r2SCAN+rVV10 gives a Ruddlesden-Popper Sr3Ti2O7 supercell (2 f.u.) in which Ca replaces 2 of the Sr atoms (lowest arrangement found, stress-free, space group Cc) (remark: not checked against measurements) a share of O in the valence band edge of 0.96 and a share of Ti in the conduction band edge of 0.95. DD-PBE0 predicts that substitutional Cl at the O site in amorphous InGaZnO4 quenched at 3 K/ps (O site with d(O–Zn) = 1.98 Å and d(O–In) = 2.15, 2.17, 2.19 Å in the defect-free cell, εF at CBM, μ = ½E(Cl2) and ½E(O2)) (remark: a learned potential made the glass; not checked against measurements; one site in one model; includes a lasting rearrangement of the glass) has a formation energy (charge -1) of 3.61 eV. HSE06 ΔSCF predicts that a Si atom (bonded to 4 Si at 2.34 to 2.35 Å; 2.6 Å from the defect's centre; 6.5 Å into the Si0.75Ge0.25 from the interface) at interstitial H (charge -1; 8.5 Å into the Si0.75Ge0.25 from the interface) in a stack of SiO2 on Si0.75Ge0.25(110) strained to Si (remark: atoms' shifts narrowly missed their lab check; one small model of the interface; the frozen core made Si's shifts 12% too large in test molecules) has a core-level Si 2p binding-energy shift (relative to the mean line inside the Si0.75Ge0.25 without the defect) of -0.59 eV. HSE06-D3(BJ)//r2SCAN+rVV10 with a ωB97M-V cluster correction predicts that the reaction Cl* + H* → HCl(g) (recombinative desorption) at neighbouring atoms of two dimers in one row (Si-Cl and Si-H) on otherwise H-covered silicon(001)-2×1, strained by −3.0% in-plane (lateral cell area of 2.22 nm²) (remark: not checked against measurements; a state with two lone dangling bonds may have a lower, spin-polarized form) has a reaction energy (to the adsorbed products, before desorption) of 3.10 eV. PBE0-D3(BJ) on r2SCAN+rVV10 geometries predicts that one CO molecule in SiO2 glass (single-cell bottleneck in a ring containing 7 silicon and 7 oxygen atoms, center-to-nearest-atom distance 2.09 Å in the pristine glass, closest approach 2.57 Å between C and O) (remark: not checked against measurements; a learned potential made the glass) has a barrier to permeation (highest point of the easiest path through the glass, relative to the free gas) of 0.78 eV and a barrier to diffusion (highest point of the easiest path through the glass, relative to the lowest site) of 1.08 eV. CCSD(T)//ωB97X-D3(BJ) predicts that the gas-phase dissociative electron attachment e⁻ + SiCl3(NMe2) → SiCl2(NMe2) + Cl⁻ (remark: not checked against measurements) has a thermochemical threshold energy at 0 K of 1.22 eV. r2SCAN+rVV10//rev-vdW-DF2 gives the surface reaction CCC_ads → C2_ads + C_ads at the Si-terminated (111) surface of CoSi2 (remark: not checked against measurements; the surface itself rearranges) a reaction energy (each species adsorbed separately) of 0.43 eV. rev-vdW-DF2 predicts that the band of the O-H stretch of OH bonded to three Al (7 modes per cell) on OH-terminated α-Al2O3(0001) with 5.1 terminal OH nm⁻² and 5.1 bridging OH nm⁻² (A_cell = 1.4 nm²) (remark: such values missed their lab check in r2SCAN+rVV10) has a harmonic wavenumber (intensity-weighted mean) of 3495 cm-1.